gaseous Ga(vinyl)2⁺, singlet, cation of: divinylgallium
functional: ωB97X-D3(BJ)
E_ZPE: 2.312 eV

gaseous Zr(O)H2, name: dihydridooxozirconium
functional: ωB97X-D3(BJ)
E_ZPE: 0.358 eV

gaseous SiEtF3⁻, doublet, anion of: ethyltrifluorosilane
functional: ωB97X-D3(BJ)
remark: the ion is at best metastable
E_ZPE: 1.982 eV

gaseous Mn(O2CH)2⁻, septet, anion of: bis(formato)manganese
functional: ωB97X-D3(BJ)
remark: a ground state's spin is unsure
E_ZPE: 1.248 eV

gaseous AlCl2(SMe)⁻, doublet, anion of: dichloro(methanethiolato)aluminium
functional: ωB97X-D3(BJ)
E_ZPE: 1.144 eV
lowest normal-mode frequency (harmonic): 63 cm-1
highest harmonic vibrational frequency: 3145 cm-1

gaseous YMe2, name: dimethylyttrium
functional: ωB97X-D3(BJ)
E_ZPE: 1.809 eV

gaseous GaCl(NMe2)2⁻, doublet, anion of: chlorobis(dimethylamido)gallium
functional: ωB97X-D3(BJ)
E_ZPE: 4.446 eV

gaseous Pd(allyl)F, name: (allyl)fluoropalladium
functional: ωB97X-D3(BJ)
E_ZPE: 1.994 eV